DFT results

When Er5Pd2In4 [Pbam] is calculated with r²SCAN, the elastic constant (C44) is 43.7 GPa, the elastic constant (C55) is 53.2 GPa and the elastic constant (C66) is 43.0 GPa.
When Mn2Pd4Cu3 [C2/m] is calculated with r²SCAN, the resistivity times mean free path along worst axis is 23.9 ×10⁻¹⁶ Ω m².
We ran r²SCAN on Cr3Mn [Immm] and found that its volume is 13.6 Å³/atom.
We ran r²SCAN on MgPd9Zn2 [P4/mmm] and found that its nearest neighbours (Pd–Pd) is 2.73 Å, its nearest neighbours (Pd–Zn) is 2.73 Å and its nearest neighbours (Mg–Pd) is 2.75 Å.
When Ta2WAu [Cmmm] is calculated with r²SCAN, the absorption of a small sphere in water (400 to 700 nm) is 13 μm²/μm³ and the absorption of a small sphere in water (700 to 1350 nm) is 3.9 μm²/μm³.
When Sr2SnGeTe4 [P2/m] is calculated with r2SCAN+rVV10, the gap slope with pressure is -10.5 meV/GPa, the calculated gap slope with log volume is 0.44 eV, the calculated least direct gap slope with log volume is 0.44 eV and the hydrostatic bulk modulus is 41.9 GPa.
We ran r2SCAN+rVV10 on Tl2SbF5 [Cmcm] and found that its electron mass within layers is 0.41 m_e, its electron density of states mass is 0.70 m_e, its effective density of conduction states at 300 K is 1.5e+19 per cm³, its distance to the next conduction band is 0.14 eV, its hole mass is 1.9 m_e and its hole mass within layers is 1.6 m_e.
We ran r2SCAN shifted to the HSE06 gap on Sr2ZnF6 [P2_1/c] and found that its onset of direct absorption at 1 per μm is 9.00 eV, its calculated onset above band gap is 1.22 eV, its onset of direct absorption at 10 per μm is 9.43 eV, its direct absorption at 589 nm is 0.00 per μm and its efficiency of an ideal solar cell 0.5 μm thick by direct absorption is 0.0 %.
When ordered Mg0.5Zn0.5Te [Cm] is calculated with r2SCAN+rVV10, the elastic constant (C46) is -1.0 GPa.
When Y2PtSi [Amm2] is calculated with r²SCAN, the permittivity at 633 nm (ε1) is -0.06 and the permittivity at 633 nm (ε2) is 21.
When Hf4RhAu [P4/mmm] is calculated with r²SCAN, the states at the Fermi level is 0.50 per eV per atom.
When TiRhCuAl [F-43m] is calculated with r²SCAN, the elastic constant (C11) is 220 GPa, the elastic constant (C12) is 158 GPa and the elastic constant (C44) is 94.7 GPa.